{"formula": "layered hexagonal ZnO with Al donors on 8.33% of the cation sublattice and compensating metal-site vacancies on 4.17% of it, flat layers imposed", "case": "fully relaxed, single Zn42Al4O48 SQS", "xc": "r2SCAN+rVV10", "effective coordination number of Zn": 4.4, "mean interatomic distance from Zn to its bonded neighbors [Å]": 2.017, "effective coordination number of Al": 4.5, "mean interatomic distance from Al to its bonded neighbors [Å]": 1.846, "effective coordination number of O": 4.2, "mean interatomic distance from O to its bonded neighbors [Å]": 1.994}
{"formula": "Sc-substituted wurtzite Zn0.67Mg0.33O (cation-site fraction 12.5%) with compensating cation vacancies (cation-site fraction 6.25%)", "case": "fully relaxed, single Zn23Mg16Sc6O48 SQS", "xc": "r2SCAN+rVV10", "effective coordination number of Zn": 3.9, "mean interatomic distance from Zn to its bonded neighbors [Å]": 1.971, "effective coordination number of Mg": 4.0, "mean interatomic distance from Mg to its bonded neighbors [Å]": 1.975, "effective coordination number of Sc": 4.2, "mean interatomic distance from Sc to its bonded neighbors [Å]": 2.017}